Hf$_5$Mn$_4$Cu in #123, uniaxially strained by -2.4% along [110] by r²SCAN → calculated band gap 0.00 eV
La$_2$Sb in #139, ε$_{biax}$ = +1.2% in the (001) plane by r²SCAN → calculated band gap 0.00 eV [experimental value: unstrained La2Sb (I4/mmm): band gap 0 eV (a metal, no gap)]
Ni$_2$SiGe in #225, at 12 GPa by PBEsol → calculated band gap 0.00 eV
Ce$_3$Ni$_2$B$_2$N$_3$ in #139, +1% (001) biaxial strain, out-of-plane dimension fixed by SOGGA11 → calculated band gap 0.00 eV
C$_4$H$_2$N$_4$S$_4$ in #15, at 1.5 GPa by vdW-DF3-opt1 → calculated band gap 3.12 eV
HfZrSi$_4$C$_6$ in #8, ε$_{biax}$ = +2% in the (001) plane by HSE06 → calculated band gap 1.24 eV
Be$_2$Hg$_2$Se$_3$Te in #8 by HSE06 → calculated band gap 0.20 eV
La$_2$GaTe in #123 by AM05 → calculated band gap 0.00 eV
YPt$_2$Sb in #194 by HSE06 → calculated band gap 0.00 eV
Sc$_4$TeS$_2$ in #63, +1.5% (010) biaxial strain, out-of-plane dimension fixed by PBEsol → calculated band gap 0.00 eV
LaAlP2O6 in R-3m, at 5 GPa by LC-ωPBE → calculated band gap 9.65 eV
Cd$_5$Hg$_2$STe$_6$ in #8, ε$_{biax}$ = -1.2% in the (001) plane by HSE06 → calculated band gap 0.98 eV
Ca$_2$Pd$_3$AgSn$_4$ in #115, at the lattice parameters of Ca$_2$Pd$_3$AgGa$_4$ by TM → calculated band gap 0.00 eV
rocksalt CoO in #225, ε$_{biax}$ = -0.8% in the (110) plane by LDA (remark: not the ground state) → calculated band gap 0.00 eV
CdP$_2$ in #33, at 4 GPa by HSE06 → calculated band gap 2.13 eV [experimental value: CdP2 (phase not stated) at ambient pressure: band gap 2.02 eV]
Nb$_3$Mn$_8$Zn in #156 by PBEsol+DMFT → calculated band gap 0.00 eV